Calculated properties

Re in P6_3/mmc, free-standing 0.42 nm thick (10-11) film, conduction along [1-210] at 300 K, 4 layers of atoms, each face ending in Re and cut 0.35 Å above the layer beneath | PBEsol on rescaled r2SCAN geometries (remark: not checked against measurements) | ballistic conductance per width: 7.92 G₀/nm | ballistic conductance per cross-sectional area: 1.46 ×10¹⁵ S/m² | ratio to the bulk's ballistic conductance per area: 1.26 | ratio to the bulk's conductivity (at the same constant relaxation time): 0.876
Co in Fm-3m, free-standing 3 nm thick (111) film, number of atomic layers: 15, T: 300 K, transport axis: [1-21] | PBEsol (remark: not checked against measurements) | ballistic conductance per width: 49.4 G₀/nm | ballistic conductance per cross-sectional area: 1.28 ×10¹⁵ S/m² | ratio to the bulk's ballistic conductance per area: 0.761 | ratio to the bulk's conductivity (at the same constant relaxation time): 0.780 | share of the ballistic conductance in the majority spin channel: 38 %
ZrAl3 in I4/mmm, free-standing 0.71 nm thick (110) film, D0₂₃, 5 layers, double-sided Al termination, 300 K, conduction along [1-1-1] | RPBE on rescaled r2SCAN geometries (remark: not checked against measurements) | ballistic conductance per width: 4.31 G₀/nm | ballistic conductance per cross-sectional area: 0.468 ×10¹⁵ S/m² | ratio to the bulk's ballistic conductance per area: 1.53 | ratio to the bulk's conductivity (at the same constant relaxation time): 1.30
Al2Cu in I4/mcm, free-standing 0.75 nm thick (101) film, atomic layers: 12, termination: Al on Cu (both surfaces), as-cut outer layer spacing: 0.34 Å, adsorbate: Cl (ordered, top surface), coverage: 4.3 atoms/nm², temperature: 300 K, current direction: [010] | PBEsol on rescaled r2SCAN geometries (remark: not checked against measurements) | ballistic conductance per width (Fermi level shifted by -0.2 eV): 5.66 G₀/nm | ballistic conductance per width (Fermi level shifted by -0.1 eV): 5.78 G₀/nm | ballistic conductance per width (Fermi level shifted by +0.1 eV): 6.47 G₀/nm | ballistic conductance per width (Fermi level shifted by +0.2 eV): 5.72 G₀/nm
TiSi in Pnma, free-standing 1.95 nm thick (100) film, slab of 24 atomic planes cleaved to leave Ti 0.86 Å above the underlying Si plane on each face, conduction along [001] at 300 K | r²SCAN (remark: not checked against measurements; very sensitive to the Fermi level) | ballistic conductance per width: 4.82 G₀/nm | ballistic conductance per cross-sectional area: 0.191 ×10¹⁵ S/m² | ratio to the bulk's ballistic conductance per area: 0.824 | ratio to the bulk's conductivity (at the same constant relaxation time): 0.513
TiSi2 in Fddd, free-standing 0.62 nm thick (010) film, a < b < c, 9 atomic layers thick, both surfaces Si-terminated and cut 0.72 Å above the next Ti layer, ordered F adlayer of 4.9 atoms/nm² on the top surface, transport along [10-1] at 300 K | r²SCAN (remark: not checked against measurements) | ballistic conductance per width: 1.90 G₀/nm | ballistic conductance per cross-sectional area: 0.239 ×10¹⁵ S/m² | ratio to the bulk's ballistic conductance per area: 0.410 | ratio to the bulk's conductivity (at the same constant relaxation time): 0.170 | ratio to the clean film's ballistic conductance (along the same crystal direction): 0.514
ZrSi2 in Cmcm, free-standing 3.22 nm thick (010) film, slab of 21 atomic planes cleaved to leave Si 2.14 Å above the underlying Zr plane on each face, conduction along [100] at 300 K | PBEsol + non-self-consistent spin-orbit coupling on rescaled r2SCAN geometries (remark: not checked against measurements) | ballistic conductance per width (Fermi level shifted by -0.2 eV): 15.5 G₀/nm | ballistic conductance per width (Fermi level shifted by -0.1 eV): 14.8 G₀/nm | ballistic conductance per width (Fermi level shifted by +0.1 eV): 14.8 G₀/nm | ballistic conductance per width (Fermi level shifted by +0.2 eV): 16.2 G₀/nm
Al3Ru2 in I4/mmm, free-standing 0.87 nm thick (110) film, number of atomic layers: 4, T: 300 K, transport axis: [1-1-1] | r²SCAN (remark: not checked against measurements) | ballistic conductance per width: 5.13 G₀/nm | ballistic conductance per cross-sectional area: 0.457 ×10¹⁵ S/m² | ratio to the bulk's ballistic conductance per area: 1.40 | ratio to the bulk's conductivity (at the same constant relaxation time): 1.14
TiN in Fm-3m, free-standing 1.06 nm thick (100) film, 5 atomic layers thick, top surface covered by an ordered fluorine overlayer at 5.6 atoms nm⁻², T = 300 K, current ∥ [011] | RPBE on rescaled r2SCAN geometries (remark: not checked against measurements) | ballistic conductance per width: 15.2 G₀/nm | ballistic conductance per cross-sectional area: 1.10 ×10¹⁵ S/m² | ratio to the bulk's ballistic conductance per area: 0.897 | ratio to the bulk's conductivity (at the same constant relaxation time): 0.784 | ratio to the clean film's ballistic conductance (along the same crystal direction): 0.875
AlPt in P2_13, free-standing 0.73 nm thick (100) film, thickness: 6 atomic layers, both terminations: Al/Pt, cut 0.92 Å above the next Al/Pt layer, top-face adsorbate: O (ordered, 4.2 atoms/nm²), T: 300 K, current: in-plane <100> axis of lower conductance | RPBE on rescaled r2SCAN geometries (remark: not checked against measurements) | ballistic conductance per width: 3.00 G₀/nm | ballistic conductance per cross-sectional area: 0.313 ×10¹⁵ S/m² | ratio to the bulk's ballistic conductance per area: 1.35 | ratio to the bulk's conductivity (at the same constant relaxation time): 0.787 | ratio to the clean film's ballistic conductance (along the same crystal direction): 0.640
Al3Pt2 in P-3m1, free-standing 0.44 nm thick (10-10) film, 4 atomic layers, Al-terminated on both sides, T = 300 K, transport along [0001] | PBEsol + non-self-consistent spin-orbit coupling on rescaled r2SCAN geometries (remark: not checked against measurements; very sensitive to the Fermi level) | ballistic conductance per width (Fermi level shifted by -0.2 eV): 0.669 G₀/nm | ballistic conductance per width (Fermi level shifted by -0.1 eV): 0.460 G₀/nm | ballistic conductance per width (Fermi level shifted by +0.1 eV): 0.861 G₀/nm | ballistic conductance per width (Fermi level shifted by +0.2 eV): 0.848 G₀/nm
Al2Pt in Fm-3m, free-standing 0.83 nm thick (110) film, number of atomic layers: 4, T: 300 K, transport axis: [1-10] | PBEsol on rescaled r2SCAN geometries (remark: not checked against measurements) | ballistic conductance per width: 7.46 G₀/nm | ballistic conductance per cross-sectional area: 0.694 ×10¹⁵ S/m² | ratio to the bulk's ballistic conductance per area: 0.779 | ratio to the bulk's conductivity (at the same constant relaxation time): 0.554
NbAs in I41md, free-standing 1.73 nm thick (100) film, 10 atomic layers, 300 K, current along [010] | RPBE on rescaled r2SCAN geometries (remark: not checked against measurements; functionals differ widely on its moments; very sensitive to the Fermi level) | ballistic conductance per width (Fermi level shifted by -0.2 eV): 6.87 G₀/nm | ballistic conductance per width (Fermi level shifted by -0.1 eV): 5.48 G₀/nm | ballistic conductance per width (Fermi level shifted by +0.1 eV): 4.11 G₀/nm | ballistic conductance per width (Fermi level shifted by +0.2 eV): 4.25 G₀/nm
W2N in I4_1/amd, free-standing 0.38 nm thick (101) film, 6 atomic planes, top and bottom surfaces W-terminated, each truncated 0.94 Å outside the adjacent N/W plane, at 300 K with current in the [010] direction | r²SCAN (remark: not checked against measurements) | ballistic conductance per width: 3.20 G₀/nm | ballistic conductance per cross-sectional area: 0.658 ×10¹⁵ S/m² | ratio to the bulk's ballistic conductance per area: 0.749 | ratio to the bulk's conductivity (at the same constant relaxation time): 0.334
Al2Au in Fm-3m, free-standing 1.7 nm thick (100) film, 11 atomic layers, Al-terminated on both sides, T = 300 K, transport along [001] | RPBE on rescaled r2SCAN geometries (remark: not checked against measurements) | ballistic conductance per width (Fermi level shifted by -0.2 eV): 18.1 G₀/nm | ballistic conductance per width (Fermi level shifted by -0.1 eV): 18.4 G₀/nm | ballistic conductance per width (Fermi level shifted by +0.1 eV): 16.7 G₀/nm | ballistic conductance per width (Fermi level shifted by +0.2 eV): 16.2 G₀/nm
Al3Hf in I4/mmm, free-standing 0.66 nm thick (001) film, D022 structure, 3 atomic layers, both faces Al-terminated, 300 K, current along [110] | PBEsol + non-self-consistent spin-orbit coupling on rescaled r2SCAN geometries (remark: not checked against measurements) | ballistic conductance per width (Fermi level shifted by -0.2 eV): 3.62 G₀/nm | ballistic conductance per width (Fermi level shifted by -0.1 eV): 3.71 G₀/nm | ballistic conductance per width (Fermi level shifted by +0.1 eV): 6.00 G₀/nm | ballistic conductance per width (Fermi level shifted by +0.2 eV): 6.26 G₀/nm